| formula | system | method | remark | +2/+1 trap level above the valence band edge of amorphous In<sub>2</sub>O<sub>3</sub> [eV] |
|---|---|---|---|---|
| V_O with SH added, near the amorphous HfO<sub>2</sub>/amorphous In<sub>2</sub>O<sub>3</sub> interface | 0.6 angstroms inside the In<sub>2</sub>O<sub>3</sub> (amorphous) from interface 1 | hybrid DFT (HSE06) | one site in one model; a metastable level; the glass itself may hold the carrier; the passivant doesn't stay bonded at the defect; this method missed its lab check | 0.69 |